Simulation summary

Within ωB97M-V/SMD//B3LYP-D4, the third transition state in the aqueous oxidation of the In-P bond of InCl2(H2O)-PH2 (a cluster model of InP) by H2O2 (3 further explicit waters, etchant at 1 mol/L, multistep oxidation; at this point: P-O forms, In-P breaks and O-O breaks) (remark: probably too high, as this functional overestimates saddles with a long O-O bond) is found to have a Wiberg bond index of the In–P bond to the leaving group of 0.20, a q_IAO(central In) of 1.26 e and a net atomic charge of the leaving P from IAO population analysis of 0.35 e.